DFT results

compound; system; method; remark; quadrupole coupling C_Q of ⁶⁷Zn [MHz]
amorphous InGaZnO4 of low density (5.24 g/cm³); "Zn atom (bonded to 3 O; to 4 O without the defect; 2.70 Å from the defect) at an O vacancy holding one H (charge +1; as H on metal; the missing O was bonded to 2 Ga and 1 Zn; nearest metals Ga at 1.8 Å, Ga at 2.1 Å, Zn at 2.7 Å, In at 3.6 Å and In at 3.9 Å)"; HSE06 on r2SCAN geometries; "such values missed their lab check; a learned potential made the glass"; 54.2